{"compound": "FePtMn6", "space_group": "Cmcm, orthorhombic", "method": "PET-OMat-S (machine-learned potential)", "incompressibility [GPa]": 122}
{"compound": "GeSiN2O", "space_group": "Cm", "system": "+1% uniaxial strain along [100]", "method": "PBEsol", "calculated E_g^dir [eV]": 3.413}